Calculated properties

At the DFT (PBEsol) level, the strontium iridium oxide SrIr2O6 (space group P-31m) shows a frequency of the lowest Γ-point optical mode (negative values denote imaginary frequencies) of 114.0 cm⁻¹. At the DFT (PBEsol) level, ordered Ba0.25Sr0.75S (space group P4/mmm) shows a static relative permittivity of 12.8. According to hybrid DFT (HSE06), Al1 Ga1 In2 Se2 Te2 (space group P1) has an average distance between Te and its 2 nearest neighbours of 2.630 Å. According to SevenNet-l3i5 (machine-learned potential), PtPd5 intermetallic (space group Cmmm) has a bulk modulus of 184 GPa. At the BEEF-vdW level, Be3 Mg2 S2 Se3 (space group R3m) shows a harmonic average of the effective mass of holes over crystal directions of 0.680 m0. According to PET-OMat-S (machine-learned potential), the gallium vanadium oxide GaVO4 (space group I-4) has a frequency of the lowest Γ-point optical mode (negative values denote imaginary frequencies) of 96.72 cm⁻¹. At the DFT (r2SCAN) level, F2 H1 Tl1 (space group R-3m) (uniaxial strain ε = +1% along [0001]) shows an average Poisson strain of -0.517 %. According to BEEF-vdW, Ca2AuO2Br (space group R-3m) (remark: doubtful) has a harmonic average of the effective mass of holes over crystal directions of 7.842 m0.